DFT results

monoclinic YAgW₂O₈ (space group C2/m)
functional: r2SCAN with independent particles and HSE06's gap, at 589 nm
double refraction at 589 nm (if that is longer than the direct-gap wavelength): 0.051
index of refraction at λ = 589 nm (if hν is below the direct bandgap): 2.17

elpasolite Rb2KGaF6 (space group Fm-3m)
functional: r2SCAN with independent particles and HSE06's gap, at 589 nm
double refraction at 589 nm (if that is longer than the direct-gap wavelength): 0.000
index of refraction at λ = 589 nm (if hν is below the direct bandgap): 1.43

orthorhombic TlAc₃O₆ (space group Cmc2₁)
functional: r2SCAN with independent particles and HSE06's gap, at 589 nm
double refraction at 589 nm (if that is longer than the direct-gap wavelength): 0.137
index of refraction at λ = 589 nm (if hν is below the direct bandgap): 2.12

chalcopyrite LiInSe₂
functional: r2SCAN with independent particles and HSE06's gap, at 589 nm
double refraction at 589 nm (if that is longer than the direct-gap wavelength): 0.001
index of refraction at λ = 589 nm (if hν is below the direct bandgap): 2.50

rock-salt CaO (space group Fm-3m)
functional: r2SCAN with independent particles and HSE06's gap, at 589 nm
double refraction at 589 nm (if that is longer than the direct-gap wavelength): 0.000
index of refraction at λ = 589 nm (if hν is below the direct bandgap): 1.84

orthorhombic KSi₃As₃ (space group Pbam)
functional: r2SCAN with independent particles and G0W0's gap, at 589 nm
double refraction at 589 nm (if that is longer than the direct-gap wavelength): 0.339
index of refraction at λ = 589 nm (if hν is below the direct bandgap): 3.03

monoclinic GdCuS₂ (space group P2₁/c)
functional: r2SCAN with independent particles and HSE06's gap, at 589 nm
double refraction at 589 nm (if that is longer than the direct-gap wavelength): 0.185
index of refraction at λ = 589 nm (if hν is below the direct bandgap): 3.17

kesterite Ag₂ZnGeS₄
functional: r2SCAN with independent particles and HSE06's gap, at 589 nm
double refraction at 589 nm (if that is longer than the direct-gap wavelength): 0.000
index of refraction at λ = 589 nm (if hν is below the direct bandgap): 2.67